Computed values

## Pt2CuZn (Fm-3m, #225)
DFT-PBEsol results
average volume per atom: 14 Å3/atom

## Ga2CS (Cm), under +3.6% of biaxial strain in the (10-10) plane (on the ordered crystal's own axes)
HSE06@PBE results
theoretical largest gap near EF: 1.698 eV
theoretical HOMO-LUMO energy gap ΔEHL: 1.698 eV

## CdCl2, neutral Cd vacancy in a sheet, under +0.8% of biaxial strain in its plane, 36-atom cell
DFT-PBEsol results
total spin moment per cell: 2 μ_B
largest on-site spin moment: 0.147 μ_B

## Ta2AsP (Imm2), neutral Ta interstitial, 36-atom cell, from the pure elements
DFT-PBE results
formation enthalpy: 6.9 eV

## MoCo2B4, (001)-oriented slab, ~12 Å thick, outermost Co replaced by Fe
DFT (LDA) results
magnetic moment per atom: 0.2 μB per atom

## Mo2CuNiAl8 (P4/mmm), neutral Mo vacancy (next to 8 Al and 2 Ni), 24-atom cell
DFT-PBEsol results
density of states within about 0.4 eV of the Fermi energy: 0.386 states/eV per atom

## Sc2GaAlO6 (R3, #146), neutral scandium-site vacancy (V(Sc)) (site 2 of 2), 40-atom cell, chemical potentials of the pure elements
SevenNet-l3i5+D3(BJ) (machine-learned potential) results
formation enthalpy: 11.8 eV

## La2Sn (P6_3/mmc, #194)
DFT-r2SCAN results
formation energy per atom: -0.7 eV atom⁻¹